Calculated properties

Within r2SCAN+rVV10, a single Ni adatom on bare TaC(100) is found to have a shortest adatom–C bond length at the global-minimum site of 1.78 Å, a vertical distance above the outermost atom of the clean surface, at the minimum-energy site of 1.61 Å, a Bader charge at the lowest-energy site of -0.17 e and an adatom spin moment magnitude (Hirshfeld) at the preferred adsorption site of 0.00 μB.